First-principles data

At the revPBE level, HfZrCl8 (space group P2) (remark: doubtful: it includes the strain energy of another functional's geometry) shows an energy of mixing from HfCl4 and ZrCl4 in the P2/c structure of -0.157 meV/atom.